Hf₀.₅Zr₀.₅O₂:Sr (Pca2₁, 3.12% cation-site substitution, 1.56% of O sites vacant for charge balance) (in-plane cell vectors of the polar phase's (111) plane scaled by -1% biaxial strain, own orientation of lowest energy, one special quasi-random Zr₁₆Hf₁₅SrO₆₃ cell) was studied in LDA (remark: not checked against measurements), where its energy difference from the polar Pca2_1 film, E − E_film(Pca2_1) equals 0.0 meV per formula unit.